First-principles data

Q: What does WC give for Nb2ZrCN2 (P3m1)?
A: The DOS within ~0.2 eV of EF is 0.439 states/eV per atom.

Task: estimate the MS2 result for elemental barium (Fm-3m, no. 225).
Answer: DOS within ~0.2 eV of EF 1.644 states/eV per atom and average band velocity magnitude at EF 2.269 10⁵ m/s

Q: What does LDA give for the Ti-Ga compound TiGa2 (P6/mmm, no. 191)?
A: The DOS within ~0.2 eV of EF is 0.991 states/eV per atom, the average band velocity magnitude at EF is 2.466 10⁵ m/s and the largest on-site spin moment is 0.000 Bohr magnetons.

Q: What does r2SCAN give for the Hf-Cu-Al compound Hf2CuAl (P4/mmm, no. 123)?
A: The DOS within ~0.2 eV of EF is 0.603 states/eV per atom, the average band velocity magnitude at EF is 3.912 10⁵ m/s, the Voigt–Reuss–Hill shear modulus is 51.37 GPa, the Young's modulus (Voigt–Reuss–Hill average) is 135.6 GPa, the elastic constant C11 is 170.9 GPa and the elastic constant C12 is 93.02 GPa.

Q: What does r2SCAN give for B2 MgY?
A: The DOS within ~0.2 eV of EF is 1.147 states/eV per atom, the average band velocity magnitude at EF is 3.538 10⁵ m/s, the direction-averaged ωp is 4.175 eV and the ρ × λ (directional average) is 11.72 10⁻¹⁶ Ω m².

Task: estimate the LDA result for MgAgSb (F-43m).
Answer: DOS within ~0.2 eV of EF 0.158 states/eV per atom and average band velocity magnitude at EF 7.300 10⁵ m/s

Q: What does PBEsol give for beta-cobalt monoaluminide (-1.5% biaxial strain in the (001) plane)?
A: The DOS within ~0.2 eV of EF is 0.407 states/eV per atom, the average band velocity magnitude at EF is 2.977 10⁵ m/s, the direction-averaged ωp is 4.115 eV, the ħω_p,ab is 3.959 eV, the ωp ∥ c is 4.410 eV and the ρ × λ (directional average) is 15.55 10⁻¹⁶ Ω m².

Q: What does AM05 give for Li2F (P-3m1) (on the lattice of Ag2F)?
A: The DOS within ~0.2 eV of EF is 0.138 states/eV per atom.

Task: estimate the PBEsol result for the Ir-Cu-Al compound IrCuAl3 (P3m1, no. 156).
Answer: DOS within ~0.2 eV of EF 0.199 states/eV per atom, direction-averaged ωp 5.105 eV, ħω_p,ab 5.563 eV, ωp ∥ c 4.034 eV, ρ × λ (directional average) 16.62 10⁻¹⁶ Ω m² and in-plane ρ0 × λ (⊥ c) 13.89 10⁻¹⁶ Ω m²

Q: What does PBEsol give for Sr2PbO3 (strontium lead oxide) (Immm, no. 71)?
A: The DOS within ~0.2 eV of EF is 0.139 states/eV per atom, the Voigt–Reuss–Hill shear modulus is 42.04 GPa, the Young's modulus (Voigt–Reuss–Hill average) is 106.5 GPa, the Poisson's ratio (Voigt–Reuss–Hill average) is 0.267, the longitudinal acoustic velocity (polycrystalline average) is 4.380 km/s and the transverse wave speed cT in a polycrystalline solid is 2.468 km/s.

Q: What does LDA give for Li2CuGe (lithium copper germanide) (F-43m, no. 216)?
A: The DOS within ~0.2 eV of EF is 0.247 states/eV per atom and the average band velocity magnitude at EF is 9.657 10⁵ m/s.

Q: What does PBE+D3(BJ) give for rhombohedral Sb (R-3m) (remark: doubtful)?
A: The DOS within ~0.2 eV of EF is 0.078 states/eV per atom.

Q: What does vdW-DF-C09 give for CaAl2Si2 (P-3m1)?
A: The DOS within ~0.2 eV of EF is 0.138 states/eV per atom.

Q: What does r2SCAN give for the Ti-Rh-Co-Al compound TiRhCoAl (P4mm, no. 99)?
A: The DOS within ~0.2 eV of EF is 0.584 states/eV per atom, the average band velocity magnitude at EF is 2.890 10⁵ m/s, the direction-averaged ωp is 3.389 eV, the ħω_p,ab is 3.878 eV, the ωp ∥ c is 2.092 eV and the ρ × λ (directional average) is 14.42 10⁻¹⁶ Ω m².

Task: estimate the PBEsol result for lutetium dihydride (Fm-3m, no. 225) (on the lattice of ScH2).
Answer: DOS within ~0.2 eV of EF 0.175 states/eV per atom, average band velocity magnitude at EF 7.538 10⁵ m/s, direction-averaged ωp 5.516 eV and ρ × λ (directional average) 12.41 10⁻¹⁶ Ω m²

Task: estimate the PBE result for VNbCB (P3m1, no. 156) (on the lattice of VNbCN).
Answer: DOS within ~0.2 eV of EF 0.500 states/eV per atom and average band velocity magnitude at EF 4.095 10⁵ m/s

Task: estimate the PBE+D3 result for RbS2 (I4/mmm).
Answer: DOS within ~0.2 eV of EF 1.314 states/eV per atom, average band velocity magnitude at EF 2.056 10⁵ m/s, elastic constant C11 17.69 GPa, elastic constant C12 15.68 GPa, elastic constant C13 1.16 GPa and elastic constant C33 31.92 GPa

Task: estimate the rVV10 result for the Ru-Pt-Ag-Ga compound RuPtAgGa (F-43m, no. 216).
Answer: DOS within ~0.2 eV of EF 0.976 states/eV per atom and average band velocity magnitude at EF 3.259 10⁵ m/s

Task: estimate the PBEsol result for the Hf-Ni compound HfNi2 (Fd-3m, no. 227) (on the lattice of YNi2).
Answer: DOS within ~0.2 eV of EF 0.646 states/eV per atom, Voigt–Reuss–Hill shear modulus 59.60 GPa, Young's modulus (Voigt–Reuss–Hill average) 153.6 GPa, elastic constant C11 196.8 GPa, elastic constant C12 83.09 GPa and elastic constant C44 61.50 GPa

Task: estimate the PBEsol result for HfZrCO (P3m1, no. 156).
Answer: DOS within ~0.2 eV of EF 0.241 states/eV per atom, average band velocity magnitude at EF 4.205 10⁵ m/s, Voigt–Reuss–Hill shear modulus 129.7 GPa, Young's modulus (Voigt–Reuss–Hill average) 324.8 GPa, elastic constant C11 440.3 GPa and elastic constant C12 116.7 GPa

Task: estimate the PBEsol result for Cu3Au-type Pt3Sn (at 2 GPa).
Answer: DOS within ~0.2 eV of EF 0.293 states/eV per atom, average band velocity magnitude at EF 3.148 10⁵ m/s, direction-averaged ωp 2.392 eV and ρ × λ (directional average) 30.04 10⁻¹⁶ Ω m²

Task: estimate the WC result for Ta2RuCu (I4/mmm).
Answer: DOS within ~0.2 eV of EF 0.707 states/eV per atom and average band velocity magnitude at EF 4.762 10⁵ m/s

Task: estimate the PBEsol result for the Ti-Os compound TiOs (Pm-3m, no. 221) (on the lattice of HfOs).
Answer: DOS within ~0.2 eV of EF 0.224 states/eV per atom, Voigt–Reuss–Hill shear modulus 87.07 GPa, Young's modulus (Voigt–Reuss–Hill average) 212.0 GPa, elastic constant C11 280.7 GPa, elastic constant C12 47.28 GPa and elastic constant C44 71.46 GPa

Task: estimate the r²SCAN+SOC result for LaPd2As2 (I4/mmm).
Answer: DOS within ~0.2 eV of EF 0.305 states/eV per atom